DFT-r2SCAN gives Ga4MgY [Immm] a Vzz(Y) of 2.90 ×10²¹ V/m², an Y-site field-gradient asymmetry parameter of 0.49, a Vzz(Mg) of 1.63 ×10²¹ V/m², a Mg-site field-gradient asymmetry parameter of 0.04, a magnitude of the Mg quadrupole coupling constant of 7.85 MHz and a position of the highest-frequency peak in the magnesium NQR spectrum of 2.35 MHz.
DFT-r2SCAN predicts that Cs3BiP2O8 [P-3m1] has a formation energy from the elements of -2.26 eV atom⁻¹.
DFT-r2SCAN gives Au2AgPd6 [C2/m] a stiffness coefficient c44 of 72.5 GPa, a stiffness coefficient c55 of 38.0 GPa, a stiffness coefficient c66 of 73.7 GPa, a stiffness coefficient c15 of 19.5 GPa, a stiffness coefficient c25 of 1.3 GPa and a stiffness coefficient c35 of -21.3 GPa.
DFT-r2SCAN gives Rh4YSr [F-43m] a real part ε1 of the complex permittivity for 633 nm light of -17 and an imaginary part of the dielectric function at 633 nm of 19.